K4P3I3 in Cm, #8
functional: HSE06@PBE
computed electronic band gap: 2.68 eV

KAgBr2 in P-3m1, #164, +1.5% (0001) biaxial strain
functional: HSE06@PBE
computed electronic band gap: 3.56 eV

6H-ZnS in P6_3mc, #186, -3% (0001) biaxial strain
functional: DFT (PBE)
computed electronic band gap: 2.05 eV
expt.: unstrained ZnS (6H, P63mc): band gap = 3.84 eV

alpha-cristobalite SiO2 in P41212
functional: hybrid DFT (HSE06)
computed electronic band gap: 7.45 eV
expt.: SiO2 (amorphous): band gap = 8.9 eV (approximate)

Ti4CrMoN6 in C2/m, #12
functional: DFT (PBE)
computed electronic band gap: 0.00 eV

RbAu3Se2 in P-3m1, #164, under biaxial strain of +3.6% in the (0001) plane, other dimensions fixed
functional: HSE06@PBE
computed electronic band gap: 2.17 eV

Pd3AuCu4 in Pmm2, #25, -2% [001] uniaxial strain
functional: DFT (PBE)
computed electronic band gap: 0.00 eV

Zr2GeO6 in P-3m1, #164
functional: HSEsol
computed electronic band gap: 3.60 eV

InGaP2 in P3m1, #156
functional: PBE0
computed electronic band gap: 2.24 eV
expt.: InGaP2 (phase not stated): band gap = 1.83 eV (p-type)

ScTaO4 in Cmmm, #65
functional: GW (G0W0 from PBE)
computed electronic band gap: 4.09 eV

HfZrO4 in Cmmm, #65, +1% [001] uniaxial strain
functional: HSE06@PBE
computed electronic band gap: 5.56 eV

GeSb2Te4, isolated sheet
functional: hybrid DFT (HSE06)
computed electronic band gap: 1.09 eV

WMo3S8 in Pmm2, -2.4% biaxial strain in the (010) plane
functional: HSE06@PBE
computed electronic band gap: 1.34 eV

Ta3W3C2N in P3, #143
functional: DFT (PBEsol)
computed electronic band gap: 0.00 eV

AuPdZn2 in Fm-3m
functional: DFT (PBE)
computed electronic band gap: 0.00 eV

Ga4SeS3 in P3m1, #156, -2.4% (0001) biaxial strain
functional: DFT (LDA)
computed electronic band gap: 1.43 eV

MgCuO2 in Pmn21
functional: PBE+U
computed electronic band gap: 1.30 eV

HfSnO4 in Pmn2_1, #31, at 20 GPa
functional: TPSS
computed electronic band gap: 3.57 eV

HfTiO4 in P2_1, #4, +1% [001] uniaxial strain
functional: DFT (r2SCAN)
computed electronic band gap: 2.94 eV
expt.: HfTiO4 (orthorhombic, Pbcn): optical gap = 3.42 eV (nanostructure, nanocrystalline sputtered film, allowed indirect transition, optical transmission)

CdHgZn2S4 in P3m1, at 8 GPa
functional: HSE06@PBE
computed electronic band gap: 1.82 eV

K4ZnPAs in R3m, #160
functional: HSE06@PBE
computed electronic band gap: 1.47 eV

Al4Te2SeS in Pm, #6, +1% (100) biaxial strain
functional: HSE06@PBE
computed electronic band gap: 2.08 eV

Sn5MgO6 in P4mm, #99
functional: rev-vdW-DF2
computed electronic band gap: 0.69 eV

SrCaTi2O6 in P4/mmm, #123, at the lattice parameters of SrCaHf2O6
functional: PBE+U
computed electronic band gap: 2.05 eV

Na2Pb2Cl3I3 in P-4m2
functional: PBE0@PBE
computed electronic band gap: 3.43 eV

wurtzite AlSb in P63mc, started as wurtzite
functional: HSEsol
computed electronic band gap: 1.56 eV
expt.: AlSb (F-43m): band gap = 1.6 eV (300 K)

GeSc2Se2Te2 in I-4m2, #119
functional: DFT (PBEsol)
computed electronic band gap: 0.00 eV

KNaCr2Se4 in C2/m, #12, AFM, alternating (100) planes
functional: optB86b-vdW+U
computed electronic band gap: 0.91 eV

InAlO3 in Cm
functional: DFT (PBEsol)
computed electronic band gap: 2.03 eV

Ge3Si3N8 in Imm2, +2% biaxial strain in the (001) plane
functional: HSE06@PBE
computed electronic band gap: 3.17 eV

BaFe2TiO6 in R3, #146
functional: HSEsol
computed electronic band gap: 3.06 eV

PbSn4Te5 in I4/mmm, #139
functional: HSEsol
computed electronic band gap: 0.33 eV